DFT results

Fe₃Pt₂ (P6₃/mmc, No. 194) by GGA-PBEsol -> net magnetic moment 1.98 μB per atom
Ta₂Fe₃Co (R-3m, No. 166), 120° spin configuration by DFT-LDA -> net magnetic moment 0.00 μB per atom
ScMn2 (Fd-3m) by HSE (remark: doubtful: the cell isn't fully relaxed) -> net magnetic moment 2.01 μB per atom
NpCuNO (P4/nmm, No. 129) by GGA-PBEsol -> net magnetic moment 0.75 μB per atom